First-principles data

With r2SCAN+rVV10, we obtain for a (1 1 0) slab of Bi2O2Se (C2/c, #15) (top layer Se, then Bi, from the bulk band edges) an ionization potential of 5.13 eV. As measured, Bi2O2Se (I4/mmm) has an ionisation energy of 5.1 eV (n-type, valence band level).